According to r2SCAN meta-GGA, Ba2AgUO6 (C2/m) has an effective mass of holes in the b direction of 0.73 m_e and a hole mass 2° off the c-axis of 3.6 m_e.